DFT results

- tetragonal As1 Au1 Ba1 Li1 Sb1 [P4/nmm]: r2SCAN meta-GGA E_form -0.84 eV/atom
- monoclinic Cl1 O4 V1 [P2_1]: r2SCAN, of the electrons alone, at long wavelengths double refraction 0.473, real part of the refractive index 2.135
- orthorhombic Ga2 Mg1 [Imma]: r2SCAN meta-GGA mass density 4.91 g cm⁻³, decomposition energy ΔEd (compound minus competing phases) 40 meV/atom, cohesive energy per atom 2.57 eV/atom, Fermi-level density of states 0.32 per eV per atom
- tetragonal Cl2 Rb1 Tl1 [P4/mmm]: HSE06 hybrid DFT theoretical smallest direct band-gap energy Eg,dir 3.59 eV
- tetragonal As4 Be2 Ca1 Na1 [P4mm]: r2SCAN+rVV10 plasma energy (minimum over polarisation directions) 0.18 eV, α_sol (flat surface) 44 %, Q_LSP (−ε′/ε″) at 633 nm 1.12, 633 nm reflectivity 62 %, daylight transmittance at a film thickness of 10 nm 76 %, variation of reflectance R with polarisation at 633 nm 54 points
- orthorhombic lithium aluminum bromide [Cmcm]: r2SCAN meta-GGA (remark: without LO-TO splitting) ω_max(Γ) 430 1/cm
- Mg2Zr3Bi3 [P63/mcm]: GGA-PBE total magnetic moment per atom 0.00 μB/atom
- Th3RhAl3Si2 [P-62m]: r2SCAN meta-GGA V/N 21.1 Å³/atom
- K3Na2ThP3 [C2/m], temperature: 300: Boltzmann equation in PET-MAD, on a structure that the potential relaxed and DFT didn't Tr(κL)/3 at 300 K (BTE, ML interatomic potential) 0.55 W m-1 K-1, κph at 300 K along the most thermally conductive direction, from the BTE using a machine learning potential (MLP) 0.65 W m-1 K-1, smallest principal value of the MLIP-based BTE lattice thermal conductivity tensor at 300 K 0.49 W m-1 K-1, lattice thermal conductivity anisotropy ratio κ_max/κ_min at 300 K (BTE, machine-learned potential) 1.33, average isotopically pure lattice thermal conductivity at 300 K (BTE, machine-learning potential) 0.55 W m-1 K-1, average phonon linewidth-to-frequency ratio at 300 K from the Boltzmann transport equation with a machine-learned interatomic potential 6.8 %
- TaI3F6 [P1]: r2SCAN with spin-orbit coupling valence-band-edge spin splitting calculated with r²SCAN 99 meV, Rashba parameter at the VBM (r2SCAN) 0.38 eV Å, r2SCAN share of the spin texture along one axis near the VBM 98 %, overall single-axis fraction of the VBM spin texture (r2SCAN) 97 %, r²SCAN spin-splitting energy ΔE at the CBM 29 meV
- B2 PdBe: r2SCAN+rVV10 mass density 8.69 g cm⁻³, decomposition energy ΔEd (compound minus competing phases) -43 meV/atom, cohesive energy per atom 4.74 eV/atom, Fermi-level density of states 0.46 per eV per atom [experiment: density = 8.54 g/cm³ (X-ray density)]
- orthorhombic selenium(IV) oxide [Pmc2_1]: r2SCAN, for one domain at 0 K absolute c-axis piezoelectric strain coefficient d33 22.0 pC/N
- Ti4InC2S [P-6m2]: r2SCAN meta-GGA total magnetic moment per atom 0.00 μB/atom
- BaAg2S2 [P-3m1]: optB86b-vdW total magnetic moment per atom 0.00 μB/atom
- tetragonal H4 Ti1 V1 [P4/mmm]: r2SCAN meta-GGA highest zone-centre vibrational wavenumber excluding the longitudinal-optical (LO) shift 1348 1/cm, minimum optical vibrational frequency 224 1/cm, frequency ω for in-phase motion of hydrogen and its periodic copies 1235 1/cm
- tetragonal In3 Ti1 [I4/mmm]: GGA-PBEsol ωln 13.8 meV, λ⟨ω²⟩ 51 meV²
- rhombohedral O3 Sn1 Zr1 [R-3c]: r2SCAN meta-GGA E_form -2.54 eV/atom
- orthorhombic Ca2 S6 Sn1 Sr3 [Cmcm]: r2SCAN meta-GGA total magnetic moment per atom 0.00 μB/atom
- triclinic Cl2 Pd1 S1 [P-1]: r2SCAN+rVV10 effective hole mass mh* along the direction of largest mass 15.69 m0, VB1–VB2 splitting at the VBM 0.33 eV, minimum interband spacing to the next-higher band over near-edge electron states 0.01 eV, minimum splitting between the top two valence bands near the VBM 0.06 eV, average effective mass of the heavier carrier 3.43 m0
- Ba6AuInN2 [Cm]: GGA-PBEsol total magnetic moment per atom 0.00 μB/atom
- tetragonal Ba1 K2 Mg1 Pt1 [P4/nmm]: r2SCAN meta-GGA total magnetic moment per atom 0.00 μB/atom
- tetragonal yttrium fluoroselenide [P4/nmm]: r2SCAN meta-GGA bulk elastic modulus 99 GPa
- trigonal C3 Pd1 Sr2 [P3m1]: r2SCAN meta-GGA V/N 21.1 Å³/atom
- Ca2MgN [R-3m]: r2SCAN+rVV10 V/N 23.7 Å³/atom
- rhombohedral Mg1 O6 Sn2 W1 [R3m]: HSE06 hybrid DFT theoretical smallest direct band-gap energy Eg,dir 3.20 eV, mass density 6.80 g cm⁻³, decomposition energy ΔEd (compound minus competing phases) 158 meV/atom
- monoclinic Al3 As1 S2 Se1 [Pm]: r2SCAN meta-GGA V/N 22.8 Å³/atom
- cubic Ag3 Pt1 [Pm-3m]: linear response in PBEsol electron-phonon interaction constant λ 0.14
- CsGe2F7 [P2]: HSE06 hybrid DFT theoretical bandgap 5.71 eV
- K5Pd2As2 [Cmcm]: r2SCAN meta-GGA mass density 3.46 g cm⁻³, decomposition energy ΔEd (compound minus competing phases) 12 meV/atom, cohesive energy per atom 2.45 eV/atom, Fermi-level density of states 0.33 per eV per atom
- monoclinic Ac1 Na1 Sb2 Se1 [P2_1/m]: r2SCAN+rVV10, from the optical spectrum free-carrier plasma energy 1.51 eV
- orthorhombic Ac1 Ge2 Ru2 Tc2 [Cmmm]: r2SCAN meta-GGA V/N 17.9 Å³/atom
- tetragonal C1 Si2 Tb1 W2 [P4/mmm]: PET-OMat, Reuss's bound at 300 K, on a structure that the potential relaxed and DFT didn't Reuss-averaged bulk modulus BR at 300 K (ML potential) 165.5 GPa